Simulation summary

At the r²SCAN+rVV10 level, the band of the O-H stretch of weakly hydrogen-bonded OH bonded to Hf and Si (one mode per cell) at the reacting site after the step O-HfI3* + NH3 → O-HfI2(NH2)* + HI (earlier: HfI4 binds at O-H and loses I as HI) on (101)-oriented alpha-cristobalite SiO$_{2}$ with 4.9 Q3 Si-OH surface sites per nm² (1.6 nm² cell) (remark: not checked against measurements; the product may have lower forms) shows an infrared intensity I$_{⊥}$ (per cell, field perpendicular to the surface plane) of 19 km/mol. According to rev-vdW-DF2, the band of the symmetric Mo-F stretch of F bonded to three Mo (one mode per cell) at the reacting site before the step F* + SiMe3* → SiMe3F (earlier: SiMe3F dissociates at its bond to F) on bare Mo(110) surface (1.1 nm² cell) (remark: not checked against measurements) has an infrared intensity I$_{⊥}$ (per cell, field perpendicular to the surface plane) of 1.8 km/mol. At the rev-vdW-DF2 level, the band of the O-H stretch of OH bonded to Al and Hf (one mode per cell) at the reacting site after the step O-H* + AlMe3 → O-AlMe2* + CH4 on hydroxyl-terminated monoclinic HfO$_{2}$($\bar{1}$11) with 2.3 terminal and 2.3 bridged OH per nm² (1.3 nm² cell) (remark: not checked against measurements; the product may have lower forms) shows an infrared intensity I$_{⊥}$ (per cell, field perpendicular to the surface plane) of 1.0 km/mol. At the PBEsol level, the band of the wag of GeH2 bonded to Ge (mixed with the wag of H bonded to Ge and Si; the higher in wavenumber of 2 such; one mode per cell) at the reacting site after the step Ge2H6(g) → Ge2H5* + H* (at the two atoms of one dimer (bare Si and bare Ge)) on bare silicon (001) surface with a 2×1 reconstruction (2.4 nm² cell) (remark: not checked against measurements; the product may have lower forms; rough, from few k-points) shows an infrared intensity per cell, sum of the two in-plane polarizations of 200 km/mol.